Simulation summary

Formula & Symmetry & Functional & Result \\
\hline
Fe$_2$MoTa$_3$ & P4/mmm & r²SCAN & L* 82; redness (a*) -2; CIELAB b* 3; C* (CIELAB color) 4 \\
Ca2MgPt4Zn3 & P-4m2 & r²SCAN & ε$_1$ at 633 nm -7.7; imaginary part of the relative permittivity at 633 nm 19 \\
Ti6GeSi2 & P-62m & r²SCAN & Si 3p orbital occupancy per atom 3.2; centre of gravity of the occupied Si 3p states with respect to the Fermi energy -2.86 eV \\
Mg$_6$ScY & P4/mmm & r²SCAN & ε$_1$ at 633 nm -6.5; imaginary part of the relative permittivity at 633 nm 20 \\